DFT results

surface reaction SiH4(ads) → SiH3(ads) + H(ads) on Cp-covered Mo(110) (2.3 Cp nm⁻²), surface cell area 1.75 nm² by optB88-vdW//rev-vdW-DF2 (remark: the same calculation in rev-vdW-DF2 missed its lab check on clean surfaces' barriers; an adsorbed state may be short-lived; it may split as it lands) → intrinsic activation energy of the surface step, from the adsorbed reactant 0.01 eV
Al(CH3)3* fragmentation step giving Al(CH3)2* + CH3* on an Pt(111) slab by RPBE//rev-vdW-DF2 (remark: a bond is so stretched that an adsorbate may be little more than its pieces; a reactant or product has no intact minimum; further bonds break past the saddle) → intrinsic activation energy of the surface step, from the adsorbed reactant 0.05 eV
surface reaction CH3OH(ads) → CH2OH(ads) + H(ads) on Cp-covered Rh(111) (1.9 Cp nm⁻²), surface cell area 1.57 nm² by r²SCAN+rVV10//rev-vdW-DF2 (remark: the same calculation in rev-vdW-DF2 missed its lab check on clean surfaces' barriers; the slab's lower magnetic state isn't used) → intrinsic activation energy of the surface step, from the adsorbed reactant 0.60 eV, reverse barrier referenced to the products adsorbed separately 0.86 eV
H2(ad) → 2 H(ad) on the dmpd-precovered Ru(10-15) surface, 1.8 dmpd per nm², 1.69 nm² cell, dmpd: 2,4-dimethylpentadienyl by r²SCAN+rVV10//rev-vdW-DF2 (remark: the same calculation in rev-vdW-DF2 missed its lab check on clean surfaces' barriers; an adsorbed state may be short-lived; it may split as it lands; the top lies below the separated reactants or products) → intrinsic activation energy of the surface step, from the adsorbed reactant -0.01 eV